Q: What does DFT (r2SCAN) give for Zr8C5N (space group Immm, #71)?
A: The calculated energy gap is 0.00 eV.

Q: What does DFT (r2SCAN) give for V_Sn^{×} (5-fold site) in Sr3Pd4Sn7 (space group P-1, #2) (28-atom cell, chemical potentials of the pure elements)?
A: The defect formation energy is 1.31 eV.

Task: estimate the hybrid DFT (HSE06) result for Sb_Sn in HfPd9Sn2 (space group P4/mmm, #123) (1/4 substitution).
Answer: D(E) averaged from about 0.4 eV below to about 0.4 eV above EF 0.200 states/eV per atom

Q: What does EAM (force field) give for a (11-20)-oriented AgCu4Al3 surface (space group P3m1, #156) (4.1 Å thin film)?
A: The surface energy σ is 1.42 J/m^2.

Task: estimate the DFT (PBEsol) result for In_Ga (2-fold site) in ScNiGa4 (space group P21/m, #11) (1/16 substitution).
Answer: D(E) averaged from about 0.4 eV below to about 0.4 eV above EF 0.314 states/eV per atom

Q: What does HSEsol give for a (11-20)-oriented CdInSbSe surface (space group R3m, #160) (13.4 Å thin film)?
A: The conduction band minimum below the vacuum level is 4.06 eV.

Q: What does DFT-LDA give for Mn_i^{×} in Ti2MnTe6 (space group P-3m1, #164) (periodic cell with 36 atoms)?
A: The D(E) averaged from about 0.4 eV below to about 0.4 eV above EF is 0.665 states/eV per atom, the spin polarization near EF is 5.33 %, the net spin magnetization integrated over the cell is 16.38 μ_B and the largest on-site spin moment is 4.058 μ_B.

Task: estimate the DFT (r2SCAN) result for AgAu5Cu10 (space group Immm, #71).
Answer: calculated energy gap 0.00 eV

Task: estimate the DFT (PBEsol) result for HfZr2NbN4 (space group R3m, #160).
Answer: D(E) averaged from about 0.2 eV below to about 0.2 eV above EF 0.358 states/eV per atom, Hill-averaged shear modulus GH 162.9 GPa, polycrystalline Young's modulus (Hill) 410.7 GPa, elastic constant C11 488.1 GPa, elastic constant C12 163.6 GPa and elastic constant C13 207.4 GPa

Task: estimate the DFT (PBEsol) result for Ni_Co in Zr5CoPb3 (space group P63/mcm, #193) (1/4 substitution).
Answer: substitutional energy -0.18 eV

Q: What does r2SCAN+SOC give for a (11-20)-oriented Pt2PdGe4 surface (space group R-3m, #166) (9.9 Å thin film)?
A: The electron work function is 4.76 eV.

Q: What does DFT (r2SCAN) give for the (110) surface of PuIn (space group P4/mmm) (6.6 Å film)?
A: The D(E) averaged from about 0.2 eV below to about 0.2 eV above EF is 1.534 states/eV per atom, the spin polarization near EF is 73.72 % and the largest on-site spin moment is 5.415 μ_B.

Task: estimate the hybrid DFT (HSE06) result for C_B in tetragonal Fe2B (space group I4/mcm, #140) (1/8 substitution) (remark: doubtful: it includes the strain energy of another functional's geometry).
Answer: substitutional energy 1.84 eV

Q: What does hybrid DFT (HSE06) give for CaSb (space group R3m, #160)?
A: The calculated energy gap between occupied and unoccupied states is 0.114 eV.

Task: estimate the PBEsol+SOC result for Pt_Mo (12-fold site) in Mo3B2 (space group P4/mbm, #127) (1/18 substitution).
Answer: D(E) averaged from about 0.4 eV below to about 0.4 eV above EF 0.509 states/eV per atom

Q: What does B1WC give for a neutral Ni-on-Ag antisite in AgNi2IO6 (space group R3) (40-atom cell) (remark: doubtful)?
A: The calculated widest gap in the density of states around EF is 0.298 eV, the calculated energy gap between occupied and unoccupied states is 0.000 eV, the net spin magnetization integrated over the cell is 9 μ_B and the largest on-site spin moment is 1.659 μ_B.